First-principles data

Within r2SCAN+rVV10, single V atom on unsupported 1H-phase WS2 monolayer with one substitutional O at an upper-face S site (at the transition state for passing through) is found to have a height above the sheet's mid-plane of -0.60 Å, a Bader charge of V of 1.19 e, a Hirshfeld moment of V of 0.39 μB, a net spin moment of 1 μB, a shortest V-O distance of 1.97 Å and a shortest V-S distance of 2.23 Å.